At the ωB97M-V/SMD//B3LYP-D4 with 12 explicit outer waters level, the binding of C2H4O2 to [MoO4]²⁻ in water to give [MoO3(C2H3O2)(OH)]²⁻ (ligand, in any protonation state: acetate) (remark: not checked against measurements, and ωB97M-V/SMD's mean absolute error on binding constants is 1.8 log units; a species often fell apart among outer waters) shows a decimal logarithm of the equilibrium constant K at 25 °C of -1.4 and a ΔG° of reaction at 25 °C of 7.9 kJ/mol.
According to ωB97M-V/SMD//B3LYP-D4 with no outer waters and a literature proton hydration energy, the aqueous equilibrium [GeCl3(OH)2]⁻ + Cl⁻ + H⁺ ⇌ [GeCl4(OH)(H2O)]⁻ (remark: not checked against measurements, and ωB97M-V/SMD's mean absolute error on binding constants is 8.1 log units) has a decimal logarithm of the equilibrium constant K at 25 °C of -3.0 and a ΔG° of reaction at 25 °C of 17.1 kJ/mol.